Formula, Symmetry, System, Functional, Result
VRu3Si2, P4/nmm, (001) surface, DFT (r2SCAN), surface energy 1.84 J/m²
tetragonal URuIr2, "P4/mmm, No. 123", -, DFT (r2SCAN), net moment 0.00 μB per atom
chalcopyrite BeSnN2, -, -, r2SCAN+rVV10, density 5.91 g/cm³; cohesive energy 4.74 eV/atom
monoclinic GeSi2Se6, "P21/c, No. 14", -, r2SCAN+rVV10, computed least direct gap 2.22 eV
1T-VS2, "P-3m1, No. 164", -, PBEsol+DMFT at 600 K with a fixed double counting, "magnetic ions' share of the states at the poorer edge of the gap by DMFT, taken as 0 if there is no gap or a wide band sets it 0.00 %"
orthorhombic TiRu3O8, "Immm, No. 71", -, DFT (r2SCAN), volume 10.6 Å³ per atom
tetragonal MnTi25O52, "I-4, No. 82", -, r2SCAN+U, energy of formation -3.24 eV per atom
fcc Au, -, -, DFT (r2SCAN), centre of the filled Au d states -4.28 eV